Computed values

When Nb2Co [P-3m1] (-2% biaxial strain in the (0001) plane) is calculated with DFT (PBEsol), the energy relative to the unstrained cell is 11.17 meV/atom and the mean in-plane stress, positive in tension is -5.717 GPa.
When monoclinic BaSiP2O8 [C2/m, monoclinic] ((001) in-plane biaxial strain of -2.4%, no out-of-plane cell relaxation) is calculated with r2SCAN meta-GGA, the energy relative to the unstrained cell is 15.83 meV/atom and the mean in-plane stress, positive in tension is -8.227 GPa.
When HfVMo2N4 [P3m1] (+1% biaxial strain in the (0001) plane) is calculated with SevenNet-0 (machine-learned potential), the energy relative to the unstrained cell is 3.154 meV/atom and the mean in-plane stress, positive in tension is 4.821 GPa.
When rhombohedral ordered Cd0.25Hg0.75S [R3m, rhombohedral] ([1-100] axis strained by +2.4%, remaining dimensions unchanged) is calculated with Stillinger-Weber (force field), the energy relative to the unstrained cell is 4.719 meV/atom and the uniaxial stress, positive in tension is 2.486 GPa.
When monoclinic tungsten molybdenum telluride (WMo2Te6) [C2/m, monoclinic] (biaxially strained by +2.4% in the (001) plane) is calculated with rVV10, the energy relative to the unstrained cell is 6.677 meV/atom and the mean in-plane stress, positive in tension is 1.570 GPa.
We ran MACE-MPA-0 (machine-learned potential) on monoclinic gallium sulfide (Ga2S3) [Cm, monoclinic] (ε_[001] = +1.6%, uniaxial) and found that its energy relative to the unstrained cell is 0.656 meV/atom and its uniaxial stress, positive in tension is 0.513 GPa.
When rhombohedral scandium chromium aluminum oxide (ScCr2AlO6) [R3, rhombohedral] (ε_[0001] = +0.8%, uniaxial) is calculated with CHGNet 0.3.0 (machine-learned potential), the energy relative to the unstrained cell is 0.290 meV/atom and the uniaxial stress, positive in tension is 1.216 GPa.
We ran rVV10 on monoclinic C14H8Se2 [P21/c, monoclinic] (biaxially strained by +2% in the (100) plane) and found that its energy relative to the unstrained cell is 0.668 meV/atom and its mean in-plane stress, positive in tension is 0.418 GPa.
We ran MACE-MPA-0 (machine-learned potential) on cubic indium telluride (In7Te) [Fm-3m, cubic] (ε_[110] = -1.5%, uniaxial) and found that its energy relative to the unstrained cell is 0.234 meV/atom and its uniaxial stress, positive in tension is -0.179 GPa.
When trigonal Ni2Au3CuSn6 intermetallic [P-31m, trigonal] (biaxially strained by -0.5% in the (0001) plane) is calculated with DFT (PBEsol), the energy relative to the unstrained cell is 0.537 meV/atom and the mean in-plane stress, positive in tension is -0.767 GPa.
We ran rigid-ion Morse (force field) on high-temperature BaSiO3 (biaxially strained by -1.2% in the (100) plane) and found that its energy relative to the unstrained cell is 1.239 meV/atom and its mean in-plane stress, positive in tension is -1.029 GPa.
We ran DFT (PBEsol) on SiGe [P-6m2] (+0.75% biaxial strain in the (10-10) plane) and found that its energy relative to the unstrained cell is 1.373 meV/atom and its mean in-plane stress, positive in tension is 1.361 GPa.
When In2Al5Sb6As [R3m] (-4.5% biaxial strain in the (0001) plane, other dimensions held) is calculated with HSE06 hybrid DFT (remark: doubtful: two programs disagree under PBEsol), the energy relative to the unstrained cell is 55.39 meV/atom.
We ran DFT (PBEsol) on orthorhombic Ag2SnSSe2 [Cmc21, orthorhombic] ([010], [100] shear strain component = +2.25%) and found that its energy relative to the unstrained cell is 0.497 meV/atom and its shear stress is 0.277 GPa.
We ran SevenNet-l3i5+D3(BJ) (machine-learned potential) on triclinic C16H10ZnN4O2 [P-1, triclinic] ([100] axis strained by +2.4%, remaining dimensions unchanged) and found that its energy relative to the unstrained cell is 0.185 meV/atom and its uniaxial stress, positive in tension is 0.242 GPa.
We ran r2SCAN meta-GGA on tetragonal CaAu2Sn7 intermetallic [I4/mmm, tetragonal] (ε_[001] = +2.25%, uniaxial) (remark: doubtful) and found that its energy relative to the unstrained cell is 1.515 meV/atom.